When ion-pair production in the gas phase (e + InCl3(NH3) → NH3⁺ + InCl3⁻ + e) is calculated with CCSD(T)//ωB97X-D3(BJ) (remark: not checked against measurements), the thermochemical threshold energy at 0 K is 8.97 eV.